Computed values

cation-codoped polar orthorhombic HfO2 containing Al (6.25% of cation sites) and Ta (6.25% of cation sites), Hf28Al2Ta2O64 SQS (one configuration), (001) film, in-plane strain 0% biaxial, single domain, long axis labelled 1, polarization axis labelled 3 with its sense taken from the fluorite parent / LDA (remark: not checked against measurements) / stiffness matrix element C44 91 GPa / stiffness matrix element C55 90 GPa / stiffness matrix element C66 130 GPa
low-cristobalite SiO2(101) (single-silanol coverage: 4.9 nm⁻²), band of the Si-O stretch of O bonded to Hf and Si (one mode per cell) at the reacting site after the step O-H* + Hf(NEtMe)4 → O-Hf(NEtMe)3* + HNEtMe, 1.6 nm² per periodic cell / r²SCAN+rVV10 (remark: the product may have lower forms) / average length of the stretching bonds 1.592 Å / Cartesian harmonic force constant k coupling the two atoms along their bond 28.8 eV/Å² / contrib. of named motion to band 26 %
non-polar orthorhombic (Pbcn) HfO2 with uncompensated vacancies on 3.12% of the O sites, Hf32O62 cell at its equilibrium lattice parameters / r²SCAN+rVV10 / effective coordination of Hf atoms 5.7 / average bond length of Hf 2.079 Å / effective coordination of O atoms 2.9 / average bond length of O 2.079 Å
reaction AlH(hfac)* → Al(hfac)* + H* on Ir(111), hfac: hexafluoroacetylacetonate / rev-vdW-DF2 (remark: this method puts whole depositions too far uphill; a bond is so stretched that an adsorbate may be little more than its pieces) / ΔE of reaction with adsorbates at infinite separation 0.06 eV
short-circuited Pt(001)/BaTiO3(001)/Pt(001) capacitor with a tetragonal P4mm film, 21 cation planes thick, ending in TiO2, fcc Pt strained to fit the film, abrupt single-domain model, at the interface that the polarization points away from / r²SCAN+rVV10 (remark: not checked against measurements) / interface distance d from the film's terminal cations to the electrode's first atomic layer 2.13 Å / corrugation of the electrode plane nearest the film 0.00 Å / total Bader charge in the interface-side half of the electrode slab 0.38 e/nm² / average net charge on the film's outermost oxygen atoms from Bader analysis -1.14 e / maximum O–cation rumpling at the film's termination (positive for O outward) 0.03 Å
hydrogen-terminated Si(111) surface, reaction PH3(g) + H* → PH2* + H2(g) (exchange with a surface group; the two bonds swap partners) at a surface Si atom, in-plane supercell area 1.15 nm² / HSE06-D3(BJ)//r²SCAN+rVV10 (remark: not checked against measurements) / E_ads before reaction (negative = bound) -0.20 eV / reaction energy ΔE, separated reactants → separated products -0.39 eV / reaction energy excluding product desorption (separated reactants to adsorbed products) -0.44 eV / E_des of the gaseous product 0.06 eV
bare Ge(100) in the p(2×2) buckled-dimer reconstruction, SiH3Cl adsorbed, in-plane cell area 1.28 nm² / r²SCAN+rVV10 / nearest-neighbour distance from the molecule's Cl to surface Ge 2.86 Å
Bi2Rh (P21/c), r²SCAN geometry, b < a < c setting / r²SCAN + Boltzmann transport with a constant relaxation time (remark: this method missed its lab check on Hall coefficients for a constant mean free path; so anisotropic that a polycrystal's value can lie far from the mean) / 295 K ordinary Hall coeff. (low field, avg. over directions, − for electrons, + for holes) -0.609 ×10⁻¹⁰ m³/C
beta-gallium oxide, nitrogen-on-oxygen substitution (N_O), charge -1, at a 4-fold site of O, Cs symmetry, atom: the defect's N, with 4 Ga as neighbours / r2SCAN / highest local vibrational mode (LVM) frequency with only this atom allowed to move 792 1/cm / second-highest vibrational wavenumber from the single-atom partial Hessian (all other atoms frozen) 619 1/cm / lowest vibrational wavenumber from the single-atom partial Hessian (all other atoms frozen) 571 1/cm
a (110) superlattice of perovskite SrTiO3 and LaAlO3, 2 and 2 cation planes in turn, stress-free / r²SCAN+rVV10 (remark: not checked against measurements) / formation energy relative to 0.5 perovskite SrTiO3 + 0.5 perovskite LaAlO3 36.4 meV per formula unit
CH3CH(CH2)CH3(ads) → CH3CH(CH)CH3(ads) + H(ads) on NiAl(110) with mixed Al/Ni termination / harmonic transition-state theory on RPBE//rev-vdW-DF2 / 200 °C forward rate constant, log10(k/s⁻¹) 4.5 / 300 °C forward rate constant, log10(k/s⁻¹) 5.9 / 400 °C forward rate constant, log10(k/s⁻¹) 7.0 / log10 of the site-normalized backward rate constant in s⁻¹ at unit coverages, 300 °C 9.1
coherently strained Hf on V(100) / PBEsol (remark: the same calculation in r2SCAN+rVV10 missed its lab check on wetting) / energy cost per film atom of growing monolayer 1 from strain-free bulk metal (negative when wetting is favoured) -0.33 eV / layer-resolved formation energy per atom, ML 2, relative to unstrained bulk metal 0.30 eV / layer-resolved formation energy per atom, ML 3, relative to unstrained bulk metal -0.03 eV / excess surface energy of the monolayer-covered substrate over the bare substrate, bulk-metal reference -0.60 J m-2 / monolayer binding energy per adatom, relative to atoms in vacuum, for the first ML (> 0 if bound) 7.39 eV / subsurface burial energy of the first monolayer, per atom (negative if burial is favored) 1.12 eV
clean (110) facet of W, inhibitor layer of HCOOH (bound by HCOOH → CHO2* + ½ H2), in-plane cell area 1.48 nm² / rev-vdW-DF2//r²SCAN+rVV10 (remark: r2SCAN+rVV10 missed its lab check on layers' densities and losses) / differential adsorption reaction energy per molecule, 4.7 → 6.1 molecules/nm² (negative = exothermic) -2.31 eV / differential adsorption reaction energy per molecule, 6.1 → 6.7 molecules/nm² (negative = exothermic) -1.90 eV
metathesis reaction SnCl4 + AlH3 → SnHCl3 + AlH2Cl in the gas phase / r²SCAN-D4//ωB97X-D3(BJ) (remark: not checked against measurements) / 298 K reaction enthalpy -96.4 kJ mol⁻¹
indium gallium zinc oxide (R3m), sodium-on-gallium substitution (Na_Ga), ordered cell, q = -2, no phonon-electron scattering, isotropic average / PBEsol (partly with r²SCAN force constants) + T-matrix and Boltzmann transport (remark: the same calculation in r2SCAN missed its lab check on dopants that give free carriers; the defect's scattering is probably a little low; the real, disordered material conducts heat much less well) / lattice thermal conductivity κL (300 K, 1e17 defects/cm³) 23.2 W m-1 K-1 / kL (300 K, defect conc. 1e18 cm⁻³) 23.2 W m-1 K-1 / κph (T = 300 K, n_def = 1 × 10¹⁹ cm⁻³) 22.7 W m-1 K-1 / phononic thermal conductivity at 300 K with 1 × 10²⁰ defects per cubic centimeter 19.8 W m-1 K-1 / κL at 300 K with 1 × 10²¹ defects/cm³ 12.1 W m-1 K-1
3-layer MoSe2 with AbA BcB AbA stacking, stacking written from the bottom layer up, anion sites capitalized / optB86b-vdW (remark: not checked against measurements) / Ev vs. top-surface vacuum level -5.200 eV / CBM vs. vacuum (top surface) -4.161 eV